First-principles data

eta-Hf3N2 by MS-PBEl => DOS near E_F (about ±0.2 eV) 0.286 states/eV per atom